Simulation summary

At the PW6B95-D3(BJ)//ωB97X-D3(BJ) level, the gas-phase abstraction Ir(EtCp)(chd) + OH → Ir(cyclo[CH2CHCHCHCHCH])(EtCp) + H2O (chd: 1,3-cyclohexadiene) (remark: the same calculation in ωB97M-V missed its lab check on activation energies; part of the path wasn't followed, so the barrier may be higher) shows a H(TS) − H(separated reactants) at 298 K on the doublet (S = 1/2) surface of -34.4 kJ mol⁻¹. According to HISS, a F substitutional in diamond (C) (spin state with total moment 2 μB for defect charge -1 and 1 μB for defect charge -2) (remark: this method missed its lab check) has a (−1/−2) thermodynamic transition level above the valence band edge of 5.60 eV and a (−1/−2) thermodynamic transition level below the conduction band edge of 0.42 eV. At the r2SCAN+rVV10 level, vacancy-compensated La-doped Pca2₁ Hf₀.₅Zr₀.₅O₂, La on 6.25% of cation sites and vacancies on 1.56% of O sites (film orientation (111), biaxial strain +3%, alloy model: one Hf₁₅Zr₁₅La₂O₆₃ SQS, domain state: single, tensor axes: 1 = long axis, 3 = P direction from the fluorite reference) (remark: not checked against measurements) shows a C11 of 169 GPa, a C22 of 296 GPa, a C33 of 331 GPa, a C23 of 87 GPa, a C13 of 42 GPa and a C12 of 24 GPa. According to r2SCAN-D4//ωB97X-D3(BJ), the electron-induced dipolar dissociation of gaseous ZnCl(NSi₂H₆) into Cl⁻ and Zn(NSi₂H₆)⁺ (remark: not checked against measurements) has a 0 K thermochemical limit for the reaction of 9.23 eV. According to harmonic transition-state theory on r2SCAN+rVV10//rev-vdW-DF2, the reaction ZnF* + H* → Zn* + HF* on Ru(0001) (remark: the same calculation in rev-vdW-DF2 missed its lab check on barriers; the saddle is only one stage's, and another may be higher; DFT didn't follow the whole path) has a lg(kf/s⁻¹) at 200 °C, site-normalised, unit coverages of 1.2, a lg(kf/s⁻¹) at 300 °C, site-normalised, unit coverages of 3.3, a lg(kf/s⁻¹) at 400 °C, site-normalised, unit coverages of 4.7 and a log10 of the reverse rate coefficient in s⁻¹ per surface site at 300 °C, for unit coverages of the reacting species of 12.5. According to rev-vdW-DF2, the band of the antisymmetric C-H stretch of CH3 bonded to Si (6 modes per cell) at the reacting site after the step O-H* + SiMe3(NMe2) → O-SiMe3* + HNMe2 on OH/4H-SiC(0001) (1 ML, Si on-top sites) (slab model with a cell area of 1.0 nm²) (remark: not checked against measurements; an idealized termination; the product may have lower forms) has an infrared intensity per cell for polarization perpendicular to the surface of 15 km/mol. According to transition-state theory on rev-vdW-DF2//r2SCAN+rVV10, the reaction Ga-O-H* + HfCl4 → Ga-O-HfCl3* + HCl (next cycle's ligand exchange; following O-H* + GaMe3 → O-GaMe2* + CH4 and then O-GaMe2* + H2O → O-GaMe(OH)* + CH4 and then O-GaMe(OH)* + H2O → O-Ga(OH)2* + CH4; the grafted Ga is bonded to one O and one OH of the surface) on α-cristobalite SiO2(101) with 4.9 single silanols per nm² (1.63 nm² cell) (remark: r2SCAN+rVV10 missed its lab check on barriers; the products lie above the transition state) has a log10 of the surface reaction rate constant in s⁻¹, starting from the adsorbed state, at 100 °C of 1.5, a log10 of the surface reaction rate constant in s⁻¹, starting from the adsorbed state, at 200 °C of 4.0, a log10 of the surface reaction rate constant in s⁻¹, starting from the adsorbed state, at 300 °C of 5.6 and a log10 of the surface reaction rate constant in s⁻¹, starting from the adsorbed state, at 400 °C of 6.8. According to r2SCAN+rVV10, vacancy-compensated Be-doped Pca2₁ ZrO₂, Be on 3.12% of cation sites and vacancies on 1.56% of O sites ((001) layer biaxially strained by +2%, one Zr₃₁BeO₆₃ quasirandom cell, no configurational averaging) has a calculated density of 5.713 g/cc and an effective IR-active phonon frequency of 268 cm⁻¹. According to r2SCAN, a freestanding (111) thin film (t = 0.78 nm) of IrAl (Pm3̄m) (9 atomic planes, top and bottom surfaces terminated by aluminum) has a density of states at the Fermi level of 0.379 states/(eV atom). At the r2SCAN+rVV10 level, tetragonal (P42/nmc) Hf0.5Zr0.5O2 with Al on 6.25% of the cation sites, Sc on 6.25% of the cation sites and compensating vacancies on 3.12% of the O sites (stress-free, one quasi-random Hf14Zr14Al2Sc2O62 cell) (remark: the tetragonal cell is distorted, and is tetragonal only on average) shows a calculated density of 7.713 g/cc. At the r2SCAN + SOC level, Li₂Pd₃B (P4₃32) (r2SCAN-relaxed structure) shows an average Fermi velocity of 3.59 ×10⁵ m/s. At the ωB97M-V/SMD//B3LYP-D4 with no outer waters level, aqueous [WOCl2(OH)(H2O)2] (distorted octahedral, doublet) shows a HOMO level of -8.413 eV, a LUMO eigenvalue (state may have diffuse character) of -0.200 eV, a solvation energy ΔE_solv in implicit solvent of -140.2 kJ mol⁻¹ and a dipole magnitude of 13.52 D.